r2SCAN gives Nb2MnVPt4 in Cmmm an electronic density of states near the Fermi level (within about 0.2 eV) of 0.704 states/eV per atom, a degree of spin polarisation around E_F of -13.70 % and a maximum site-projected spin moment of 3.648 μ_B. PBEsol gives NbZrMo4 in F-43m an electronic density of states near the Fermi level (within about 0.2 eV) of 0.726 states/eV per atom, a Hill-averaged shear modulus G_H of 56.17 GPa, a polycrystalline Young's modulus (Hill) of 155.3 GPa, an elastic stiffness c11 of 281.3 GPa, an elastic stiffness c12 of 189.7 GPa and an elastic stiffness c44 of 64.38 GPa. LDA predicts that BaCoNiAs2 in I-4m2 (at the lattice parameters of BaCoNiP2) has an electronic density of states near the Fermi level (within about 0.2 eV) of 0.993 states/eV per atom, a degree of spin polarisation around E_F of -8.29 % and a maximum site-projected spin moment of 0.303 μ_B. PBEsol predicts that AgAl in Cmme (remark: doubtful) has an electronic density of states near the Fermi level (within about 0.2 eV) of 0.262 states/eV per atom. LDA predicts that SrZr2Pt2 in I4/mmm has an electronic density of states near the Fermi level (within about 0.2 eV) of 0.509 states/eV per atom. r2SCAN predicts that Sn2Si3C4Ge in R3m (at p = 6 GPa) has an electronic density of states near the Fermi level (within about 0.2 eV) of 0.100 states/eV per atom. LAK gives CaAuCu in Imm2 an electronic density of states near the Fermi level (within about 0.2 eV) of 0.339 states/eV per atom. HSE06 predicts that Zr3Sb in Pm-3m has an electronic density of states near the Fermi level (within about 0.2 eV) of 1.122 states/eV per atom and a Fermi-surface average of v_F of 3.060 10⁵ m/s. SCAN predicts that Hf2Mo in P4/mmm has an electronic density of states near the Fermi level (within about 0.2 eV) of 1.348 states/eV per atom. PBEsol gives TiIrRuSn in I-4m2 an electronic density of states near the Fermi level (within about 0.2 eV) of 0.311 states/eV per atom, a Fermi-surface average of v_F of 5.951 10⁵ m/s, a Hill-averaged shear modulus G_H of 98.20 GPa, a polycrystalline Young's modulus (Hill) of 258.1 GPa, an elastic stiffness c11 of 327.7 GPa and an elastic stiffness c12 of 182.8 GPa. HSE06 gives La2CuO2 in I4/mmm an electronic density of states near the Fermi level (within about 0.2 eV) of 0.270 states/eV per atom, a Hill-averaged shear modulus G_H of 18.77 GPa, a polycrystalline Young's modulus (Hill) of 50.82 GPa, an elastic stiffness c11 of 118.0 GPa, an elastic stiffness c12 of 39.57 GPa and an elastic stiffness c13 of 29.05 GPa. r2SCAN gives RuCo8 in I4/mmm (remark: doubtful: two programs disagree under PBEsol) an electronic density of states near the Fermi level (within about 0.2 eV) of 0.678 states/eV per atom and a degree of spin polarisation around E_F of -52.67 %. r2SCAN gives W3Mo5 in P4mm (remark: doubtful) an electronic density of states near the Fermi level (within about 0.2 eV) of 0.448 states/eV per atom. WC gives Pt4Cd in R-3m an electronic density of states near the Fermi level (within about 0.2 eV) of 1.242 states/eV per atom. SOGGA predicts that Sc2ZnIn in Fm-3m (at the lattice parameters of Sc2ZnAl) has an electronic density of states near the Fermi level (within about 0.2 eV) of 0.764 states/eV per atom and a Fermi-surface average of v_F of 2.592 10⁵ m/s. PBEsol gives Al7In in Fm-3m an electronic density of states near the Fermi level (within about 0.2 eV) of 0.422 states/eV per atom. r2SCAN+rVV10 gives cubic Laves phase NbCr2 (ε_biax = +0.5% in the (001) plane) an electronic density of states near the Fermi level (within about 0.2 eV) of 0.989 states/eV per atom, a strain energy of 0.490 meV/atom and a mean in-plane stress (negative in compression) of 1.159 GPa. HSE06 predicts that RhCu4Al3 in P3m1 has an electronic density of states near the Fermi level (within about 0.2 eV) of 0.252 states/eV per atom. LDA (VWN) predicts that Ru in Im-3m has an electronic density of states near the Fermi level (within about 0.2 eV) of 1.976 states/eV per atom and a Fermi-surface average of v_F of 3.634 10⁵ m/s. HSE06 predicts that Mg2In in P-62m (remark: doubtful) has an electronic density of states near the Fermi level (within about 0.2 eV) of 0.268 states/eV per atom. mBEEF gives V3Ga in Pm-3n (on the lattice of Nb3Ga) an electronic density of states near the Fermi level (within about 0.2 eV) of 1.254 states/eV per atom, a degree of spin polarisation around E_F of -26.57 % and a maximum site-projected spin moment of 0.797 μ_B. vdW-DF-cx predicts that TiSn2Se6 in R-3 has an electronic density of states near the Fermi level (within about 0.2 eV) of 0.498 states/eV per atom. HSEsol predicts that TiZnAl in P-6m2 has an electronic density of states near the Fermi level (within about 0.2 eV) of 0.302 states/eV per atom, a Fermi-surface average of v_F of 4.986 10⁵ m/s, a Hill-averaged shear modulus G_H of 94.94 GPa, a polycrystalline Young's modulus (Hill) of 227.3 GPa, an elastic stiffness c11 of 249.1 GPa and an elastic stiffness c12 of 75.78 GPa. WC predicts that WPt in Pmma (remark: doubtful: the average over energy may be far from the value at the Fermi level itself, and can even change the other way) has an electronic density of states near the Fermi level (within about 0.2 eV) of 0.658 states/eV per atom.